First-principles data

With rev-vdW-DF2, we obtain for an adlayer of atomic Ru on Ru/Si-terminated CsCl-type RuSi(110) (surface cell area 0.97 nm²) (remark: the surface itself rearranges; lies above a mixture of thinner and denser layers in rev-vdW-DF2) a work function (12.3 per nm²) of 5.20 eV and a mean Bader charge per adsorbate (12.3 per nm²) of -0.17 e. With GGA-PBEsol, we obtain for half-Heusler CuMgSb a lattice constant a of 6.162 Å. Experimentally, it has a = 6.15 Å.